Computed values

RhTeBr (P21/m) was studied in HSE12s, where its theoretical electronic band gap equals 1.04 eV. A (001) slab of ZnVO₃ (Pnma) (5.0-Å-thick slab) was studied in PBEsol, where its γ_surf equals 1.13 J m⁻². A neutral Al-on-Cu antisite defect in Ru₂CuAl₃ (P4/mmm) (24-atom cell, μi = μi(pure element)) was studied in LDA (remark: doubtful: it includes the strain energy of another functional's geometry), where its ΔEf equals 0.29 eV. V₃Nb₂Cr₂ (C2/m) was studied in HSE06, where its theoretical electronic band gap equals 0.00 eV.